Calculated properties

RbHf2ZrNbN5 [R3m] by r²SCAN -> Wulff area ratio A_{hkl}/A_total for the dominant form 60 %, elongation ratio of the Wulff shape 1, sphericity of the equilibrium crystal shape 0.66, formation energy at a particle size of 5 nm -1.433 eV/atom
AgAl2O4 [P2_1/m], face: (1 1 -2) by GGA-PBEsol -> Wulff area ratio A_{hkl}/A_total for the dominant form 74 %, elongation ratio of the Wulff shape 1.01
CdSe3I2 [P-1] by r²SCAN -> Wulff area ratio A_{hkl}/A_total for the dominant form 37 %
LaBO3 [R-3c] by r²SCAN -> Wulff area ratio A_{hkl}/A_total for the dominant form 69 %, elongation ratio of the Wulff shape 1
Nd4Bi3Te [I4/mmm] by r²SCAN+rVV10 (remark: 100% if the elements aren't told apart) -> Wulff area ratio A_{hkl}/A_total for the dominant form 67 %
Cs2Mg25H52 [P1] by r²SCAN+rVV10 (remark: with most of the surface rearranged) -> Wulff area ratio A_{hkl}/A_total for the dominant form 54 %
NaTi2W2N5 [R-3m] by r²SCAN -> Wulff area ratio A_{hkl}/A_total for the dominant form 34 %, elongation ratio of the Wulff shape 1, sphericity of the equilibrium crystal shape 0.91, formation energy at a particle size of 5 nm -0.981 eV/atom
CsNiGe4As6Te18 [P-3m1] by r²SCAN+rVV10 -> Wulff area ratio A_{hkl}/A_total for the dominant form 43 %, ECS flatness 3.05, elongation ratio of the Wulff shape 1